Computed values

| formula | case | functional | remark | result |
|---|---|---|---|---|
| the reaction Co(acac)2* → Co(CH3C(O)CHC(CH2)O)(acac)* + H* on Si-terminated CoSi2(111) precovered with 2.7 acac per nm² | 1.49 nm² cell, acac: acetylacetonate | optB88-vdW//rev-vdW-DF2 | the same calculation in rev-vdW-DF2 missed its lab check on clean surfaces' barriers; the barrier may be far too high, as the path may not begin at the reactant's lowest pose; the surface itself rearranges; the layer rearranges into a higher form than its reference, and a lower one may exist; the search may have missed a lower arrangement of the layer | transition-state energy relative to the gas-phase reactant 0.69 eV |
| outward diffusion of O at the Mo/Si-terminated tetragonal MoSi2(110) surface | the most weakly bound atom of an adsorbed layer of 5.6 O atoms/nm² (3 per cell), with the others left on the surface, from its most stable site 2.15 to 4.3 Å deep to that up to 2.15 Å deep | rev-vdW-DF2 | not checked against measurements | ZPE-uncorrected overall barrier 0.81 eV; barrier zero-point correction ΔZPE -0.04 eV; pre-exponential factor at 300 °C 9.8e+12 s⁻¹ |